Calculated properties

crystal	system	functional	remark	orientationally averaged static dielectric constant, clamped cell	static relative permittivity εr along the film normal at constant strain	average high-frequency dielectric constant ε∞	static k value along the long a-axis at fixed strain	strain-clamped static dielectric constant εbb	static relative permittivity εr along the polar c-axis at constant strain
noncentrosymmetric orthorhombic Pca2₁ polymorph of HfO2	(001) film at +1% biaxial strain	r2SCAN meta-GGA	not checked against measurements	22.8	22.9	4.70	19.8	25.5	22.9